First-principles data

reaction H2O* → OH* + H* on Ru(0001) precovered with 1.3 COD per nm², 1.59 nm² cell, cod: 1,5-cyclooctadiene by optB88-vdW//rev-vdW-DF2 (remark: the same calculation in rev-vdW-DF2 missed its lab check on clean surfaces' barriers; any barrier to entering the layer is left out) → ETS relative to the gas-phase reactant 0.23 eV
Co(CO)3(NO)(ads) → Co(CO)3(ads) + NO(ads) on CoSi(100) (Co/Si termination, Co precoverage 20.5 nm⁻²), 1.17 nm² cell by optB88-vdW//rev-vdW-DF2 (remark: the same calculation in rev-vdW-DF2 missed its lab check on clean surfaces' barriers) → ETS relative to the gas-phase reactant -3.41 eV
reaction Ir(cod)(Cp)* → Ir(cyclo[CCH2CH2CHCHCH2CH2CH])(Cp)* + H* on Ir(211) precovered with 7.7 NH per nm², 1.82 nm² cell, cod: 1,5-cyclooctadiene by r2SCAN+rVV10//rev-vdW-DF2 (remark: the same calculation in rev-vdW-DF2 missed its lab check on clean surfaces' barriers; any barrier to entering the layer is left out) → ETS relative to the gas-phase reactant -0.42 eV
the reaction SiHCl3* → SiCl3* + H* on Si-terminated CoSi2(111) precovered with 6.3 CH2CHCH2 per nm², 1.12 nm² cell by rev-vdW-DF2 (remark: this method missed its lab check on clean surfaces' barriers; the barrier may be too high, as the path starts above the reactants' lowest state; the surface itself rearranges; the layer rearranges into a higher form than its reference, and a lower one may exist; the search may have missed a lower arrangement of the layer; the barrier may be too low, as DFT didn't follow the whole path) → ETS relative to the gas-phase reactant 1.74 eV